Relaxed structures from a DFT study of an ordered alloy with Sc on 1 of 16 Cu sites in Cu (Fm-3m); neutral Cu15Sc cell of symmetry Im-3m, in tension along [110]

They can include metastable forms, forms that only their symmetry keeps from distorting, and reference structures, such as a clean host or a free molecule. Many lattices were held, and may come from another functional.

The crystal with its guest (Cu15Sc), relaxed in r2SCAN with the lattice free:
{"group": "Im-3m", "cell": {"a": 7.269}, "sites": [["Cu", "6b", 0, 0, 0.5], ["Cu", "24h", 0, 0.2555, 0.2555], ["Sc", "2a", 0, 0, 0]]}

The crystal with its guest (Cu15Sc), relaxed in r2SCAN with its tensile strain held at 1% and its other strains free:
{"group": "Fmmm", "cell": {"a": 7.204, "b": 10.296, "c": 10.382}, "sites": [["Cu", "4a", 0, 0, 0], ["Cu", "8c", 0, 0.25, 0.25], ["Cu", "8h", 0, 0.2446, 0], ["Cu", "8i", 0, 0, 0.245], ["Cu", "32p", 0.2444, 0.1278, 0.128], ["Sc", "4b", 0, 0, 0.5]]}

The crystal with its guest (Cu15Sc), relaxed in r2SCAN with its tensile strain held at 2.5% and its other strains free:
{"group": "Fmmm", "cell": {"a": 7.105, "b": 10.326, "c": 10.536}, "sites": [["Cu", "4a", 0, 0, 0], ["Cu", "8c", 0, 0.25, 0.25], ["Cu", "8h", 0, 0.2448, 0], ["Cu", "8i", 0, 0, 0.2459], ["Cu", "32p", 0.2442, 0.1279, 0.1284], ["Sc", "4b", 0, 0, 0.5]]}

The crystal with its guest (Cu15Sc), relaxed in r2SCAN with its tensile strain held at 5% and its other strains free:
{"group": "Fmmm", "cell": {"a": 6.925, "b": 10.391, "c": 10.793}, "sites": [["Cu", "4a", 0, 0, 0], ["Cu", "8c", 0, 0.25, 0.25], ["Cu", "8h", 0, 0.2452, 0], ["Cu", "8i", 0, 0, 0.2476], ["Cu", "32p", 0.2437, 0.1281, 0.129], ["Sc", "4b", 0, 0, 0.5]]}

The crystal with its guest (Cu15Sc), relaxed in r2SCAN with its tensile strain held at 7.5% and its other strains free:
{"group": "Fmmm", "cell": {"a": 6.709, "b": 10.495, "c": 11.05}, "sites": [["Cu", "4a", 0, 0, 0], ["Cu", "8c", 0, 0.25, 0.25], ["Cu", "8h", 0, 0.2459, 0], ["Cu", "8i", 0, 0, 0.2497], ["Cu", "32p", 0.2428, 0.1283, 0.1297], ["Sc", "4b", 0, 0, 0.5]]}

The crystal with its guest (Cu15Sc), relaxed in r2SCAN with its tensile strain held at 10% and its other strains free:
{"group": "Fmmm", "cell": {"a": 6.412, "b": 10.703, "c": 11.307}, "sites": [["Cu", "4a", 0, 0, 0], ["Cu", "8c", 0, 0.25, 0.25], ["Cu", "8h", 0, 0.2476, 0], ["Cu", "8i", 0, 0, 0.2516], ["Cu", "32p", 0.2413, 0.1286, 0.1299], ["Sc", "4b", 0, 0, 0.5]]}

The crystal with its guest (Cu15Sc), relaxed in r2SCAN with its tensile strain held at 3.75% and its other strains free:
{"group": "Fmmm", "cell": {"a": 7.018, "b": 10.354, "c": 10.665}, "sites": [["Cu", "4a", 0, 0, 0], ["Cu", "8c", 0, 0.25, 0.25], ["Cu", "8h", 0, 0.245, 0], ["Cu", "8i", 0, 0, 0.2467], ["Cu", "32p", 0.244, 0.128, 0.1287], ["Sc", "4b", 0, 0, 0.5]]}

The crystal with its guest (Cu15Sc), relaxed in r2SCAN with its tensile strain held at 4.37% and its other strains free:
{"group": "Fmmm", "cell": {"a": 6.973, "b": 10.371, "c": 10.728}, "sites": [["Cu", "4a", 0, 0, 0], ["Cu", "8c", 0, 0.25, 0.25], ["Cu", "8h", 0, 0.2451, 0], ["Cu", "8i", 0, 0, 0.2472], ["Cu", "32p", 0.2438, 0.1281, 0.1289], ["Sc", "4b", 0, 0, 0.5]]}

The crystal with its guest (Cu15Sc), relaxed in r2SCAN with its tensile strain held at 6.22% and its other strains free:
{"group": "Fmmm", "cell": {"a": 6.826, "b": 10.433, "c": 10.919}, "sites": [["Cu", "4a", 0, 0, 0], ["Cu", "8c", 0, 0.25, 0.25], ["Cu", "8h", 0, 0.2455, 0], ["Cu", "8i", 0, 0, 0.2486], ["Cu", "32p", 0.2433, 0.1282, 0.1294], ["Sc", "4b", 0, 0, 0.5]]}

The crystal with its guest (Cu15Sc), relaxed in PBEsol with the lattice free:
{"group": "Im-3m", "cell": {"a": 7.241}, "sites": [["Cu", "6b", 0, 0, 0.5], ["Cu", "24h", 0, 0.2552, 0.2552], ["Sc", "2a", 0, 0, 0]]}

The crystal with its guest (Cu15Sc), relaxed in PBEsol with its tensile strain held at 1% and its other strains free:
{"group": "Fmmm", "cell": {"a": 7.182, "b": 10.256, "c": 10.343}, "sites": [["Cu", "4b", 0, 0, 0.5], ["Cu", "8c", 0, 0.25, 0.25], ["Cu", "8h", 0, 0.2449, 0.5], ["Cu", "8i", 0, 0, 0.2547], ["Cu", "32p", 0.2448, 0.1276, 0.3722], ["Sc", "4a", 0, 0, 0]]}

The crystal with its guest (Cu15Sc), relaxed in PBEsol with its tensile strain held at 2.5% and its other strains free:
{"group": "Fmmm", "cell": {"a": 7.083, "b": 10.282, "c": 10.496}, "sites": [["Cu", "4b", 0, 0, 0.5], ["Cu", "8c", 0, 0.25, 0.25], ["Cu", "8h", 0, 0.2451, 0.5], ["Cu", "8i", 0, 0, 0.2538], ["Cu", "32p", 0.2446, 0.1277, 0.3718], ["Sc", "4a", 0, 0, 0]]}

The crystal with its guest (Cu15Sc), relaxed in PBEsol with its tensile strain held at 5% and its other strains free:
{"group": "Fmmm", "cell": {"a": 6.914, "b": 10.331, "c": 10.752}, "sites": [["Cu", "4b", 0, 0, 0.5], ["Cu", "8c", 0, 0.25, 0.25], ["Cu", "8h", 0, 0.2456, 0.5], ["Cu", "8i", 0, 0, 0.2521], ["Cu", "32p", 0.2441, 0.1279, 0.3712], ["Sc", "4a", 0, 0, 0]]}

The crystal with its guest (Cu15Sc), relaxed in PBEsol with its tensile strain held at 7.5% and its other strains free:
{"group": "Fmmm", "cell": {"a": 6.702, "b": 10.427, "c": 11.008}, "sites": [["Cu", "4b", 0, 0, 0.5], ["Cu", "8c", 0, 0.25, 0.25], ["Cu", "8h", 0, 0.2462, 0.5], ["Cu", "8i", 0, 0, 0.2501], ["Cu", "32p", 0.2431, 0.128, 0.3706], ["Sc", "4a", 0, 0, 0]]}

The crystal with its guest (Cu15Sc), relaxed in PBEsol with its tensile strain held at 6.25% and its other strains free:
{"group": "Fmmm", "cell": {"a": 6.811, "b": 10.375, "c": 10.88}, "sites": [["Cu", "4b", 0, 0, 0.5], ["Cu", "8c", 0, 0.25, 0.25], ["Cu", "8h", 0, 0.2459, 0.5], ["Cu", "8i", 0, 0, 0.2511], ["Cu", "32p", 0.2437, 0.128, 0.3709], ["Sc", "4a", 0, 0, 0]]}

The crystal with its guest (Cu15Sc), relaxed in RPBE with the lattice free:
{"group": "Im-3m", "cell": {"a": 7.467}, "sites": [["Cu", "6b", 0, 0, 0.5], ["Cu", "24h", 0, 0.2551, 0.2551], ["Sc", "2a", 0, 0, 0]]}

The crystal with its guest (Cu15Sc), relaxed in RPBE with its tensile strain held at 1% and its other strains free:
{"group": "Fmmm", "cell": {"a": 7.404, "b": 10.577, "c": 10.665}, "sites": [["Cu", "4a", 0, 0, 0], ["Cu", "8c", 0, 0.25, 0.25], ["Cu", "8h", 0, 0.2451, 0], ["Cu", "8i", 0, 0, 0.2455], ["Cu", "32p", 0.2448, 0.1276, 0.1278], ["Sc", "4b", 0, 0, 0.5]]}

The crystal with its guest (Cu15Sc), relaxed in RPBE with its tensile strain held at 2.5% and its other strains free:
{"group": "Fmmm", "cell": {"a": 7.309, "b": 10.597, "c": 10.823}, "sites": [["Cu", "4a", 0, 0, 0], ["Cu", "8c", 0, 0.25, 0.25], ["Cu", "8h", 0, 0.2452, 0], ["Cu", "8i", 0, 0, 0.2464], ["Cu", "32p", 0.2447, 0.1277, 0.1281], ["Sc", "4b", 0, 0, 0.5]]}

The crystal with its guest (Cu15Sc), relaxed in RPBE with its tensile strain held at 5% and its other strains free:
{"group": "Fmmm", "cell": {"a": 7.133, "b": 10.649, "c": 11.087}, "sites": [["Cu", "4a", 0, 0, 0], ["Cu", "8c", 0, 0.25, 0.25], ["Cu", "8h", 0, 0.2456, 0], ["Cu", "8i", 0, 0, 0.2483], ["Cu", "32p", 0.2441, 0.1278, 0.1288], ["Sc", "4b", 0, 0, 0.5]]}

The crystal with its guest (Cu15Sc), relaxed in RPBE with its tensile strain held at 7.5% and its other strains free:
{"group": "Fmmm", "cell": {"a": 6.927, "b": 10.734, "c": 11.351}, "sites": [["Cu", "4a", 0, 0, 0], ["Cu", "8c", 0, 0.25, 0.25], ["Cu", "8h", 0, 0.2463, 0], ["Cu", "8i", 0, 0, 0.2504], ["Cu", "32p", 0.2431, 0.1279, 0.1293], ["Sc", "4b", 0, 0, 0.5]]}

The crystal with its guest (Cu15Sc), relaxed in RPBE with its tensile strain held at 10% and its other strains free:
{"group": "Fmmm", "cell": {"a": 6.669, "b": 10.883, "c": 11.615}, "sites": [["Cu", "4a", 0, 0, 0], ["Cu", "8c", 0, 0.25, 0.25], ["Cu", "8h", 0, 0.2475, 0], ["Cu", "8i", 0, 0, 0.2524], ["Cu", "32p", 0.2418, 0.1282, 0.1297], ["Sc", "4b", 0, 0, 0.5]]}

The crystal with its guest (Cu15Sc), relaxed in RPBE with its tensile strain held at 6.25% and its other strains free:
{"group": "Fmmm", "cell": {"a": 7.036, "b": 10.685, "c": 11.219}, "sites": [["Cu", "4a", 0, 0, 0], ["Cu", "8c", 0, 0.25, 0.25], ["Cu", "8h", 0, 0.2459, 0], ["Cu", "8i", 0, 0, 0.2494], ["Cu", "32p", 0.2437, 0.1278, 0.1291], ["Sc", "4b", 0, 0, 0.5]]}
